Calculated properties

PET-MAD-S 1.6 (machine-learned potential) predicts that ScTi2N2 (Immm, no. 71) has a heat of formation of -1.76 eV atom⁻¹.
r²SCAN predicts that Ti6WO12 (R-3, no. 148) has a maximum site-projected spin moment of 1.156 Bohr magnetons.
GGA-PBEsol predicts that a (11-20) slab of RbEuS2 (R-3m, no. 166) (4.1 Å film) has a magnetic moment per atom of 1.50 μB per atom.
r²SCAN predicts that a (100) slab of TaNi5 (Cmmm, no. 65) (5.4 Å film) has a surface formation energy of 2.74 J m⁻².
GGA-PBEsol predicts that Tl-site Pb in Tl2CuNiF6 (P4/mmm, no. 123) (1 in 6) (remark: not the ground state) has an a-axis lattice constant of 4.043 angstrom, a unit-cell edge length c of 8.334 angstrom, an average distance from the dopant site to its 12 nearest neighbors of 2.753 angstrom and a volume change per atom of 1.038 %.
HSE gives the (110) surface of MgGa2GeO6 (C2/c) (12.9 Å film) a surface formation energy of 0.97 J m⁻².
GGA-PBEsol predicts that TaWMo4RuIr (Pmm2) has a bulk modulus K of 295 GPa.
HSE gives Fe5GaAl4 (P4/mmm) (remark: doubtful: the run may have ended in a false, metastable or unconverged electronic or spin state) a DOS near EF (about ±0.2 eV) of 0.323 states/eV per atom, a spin polarization around the Fermi energy of -43.72 % and a maximum site-projected spin moment of 2.482 Bohr magnetons.
HSE predicts that P-site As (site 2 of 3) in Cu4P3Se4 (P-1, no. 2) (1 in 12) has a computed width of the largest electronic gap close to EF of 1.660 eV and a computed energy gap between occupied and unoccupied states of 1.660 eV.
DFT-LDA predicts that Co2ZrGe2 (Fmmm) has a DOS near EF (about ±0.4 eV) of 0.741 states/eV per atom.
r²SCAN predicts that the (010) surface of HgTl2SnI4 (C2/m) (11.6 Å film) has a surface formation energy of 0.17 J m⁻².
r²SCAN gives Ga-site Sn in Ti2MnIr2CuGa2 (P-4m2, no. 115) (1 in 8) a DOS near EF (about ±0.4 eV) of 0.329 states/eV per atom.
r2SCAN+SOC predicts that a neutral vacant Sr site (site 2 of 2) in Sr3HfNb2O9 (P4/mmm, no. 123) (30-atom cell) has a DOS near EF (about ±0.4 eV) of 0.172 states/eV per atom.
PET-MAD-S 1.6 (machine-learned potential) gives Rh3Cu (P-6m2) an isotropic shear modulus μ (Hill approximation) of 94.54 GPa, a Young's modulus (Voigt–Reuss–Hill average) of 248.4 GPa, a stiffness matrix element C11 of 378.8 GPa, a stiffness matrix element C12 of 155.6 GPa, a stiffness matrix element C13 of 142.0 GPa and a stiffness matrix element C33 of 367.6 GPa.
DFT-LDA predicts that a neutral Zr-on-Sb antisite defect in Zr10AlSnSb4 (C2, no. 5) (32-atom cell) has a DOS near EF (about ±0.4 eV) of 0.825 states/eV per atom.
r²SCAN gives a neutral vacant Ga site in Sc3Ga (Pm-3m, no. 221) (32-atom cell) an average outward displacement of the defect's nearest neighbors of 0.064 angstrom and a largest displacement magnitude among host-lattice atoms of 0.064 angstrom.
HISS gives a (001) slab of RhNbO4 (P2/c, no. 13) (5.1 Å film) a CBM depth below vacuum of 4.57 eV.
DFT-LDA predicts that a neutral vacant Se site in K2PbSSe (P-1, no. 2) (30-atom cell, from the pure elements) (remark: doubtful: it includes the strain energy of another functional's geometry) has a formation energy of 2.38 eV.
HSE predicts that the (001) surface of Hg3ZrSe2Br6 (P21/c) (6.8 Å film) has a surface formation energy of 0.16 J m⁻².
HSE predicts that a neutral vacant Ti site (site 3 of 4) in ZrNbTi6Si8 (P2/m, no. 10) (32-atom cell) has a DOS near EF (about ±0.4 eV) of 0.430 states/eV per atom.
GGA-PBEsol predicts that Zr4RuAlC2 (P-6m2, no. 187) has a DOS near EF (about ±0.4 eV) of 0.563 states/eV per atom.
GFN1-xTB (tight binding) gives a neutral Cu interstitial in Ge5Si2C (Cmm2, no. 35) (32-atom cell) a DOS near EF (about ±0.4 eV) of 0.372 states/eV per atom.
r²SCAN predicts that Au-site W in AuIn2 (Fm-3m, no. 225) (1 in 8) has a ΔE_sub of 3.28 eV.
r²SCAN predicts that a neutral vacant F site (next to 1 Hg and 2 Li) in Li2HgHF6 (C2/m, no. 12) (30-atom cell) has a DOS near EF (about ±0.4 eV) of 0.182 states/eV per atom.